{"compound": "MnPtSe2S2", "system": "sheet", "method": "HSEsol", "theoretical VBM–CBM gap [eV]": 0.60}